Calculated properties

DFT (r2SCAN) predicts that ZnRhTe [F-43m] has a V/N of 19.2 Å³ per atom.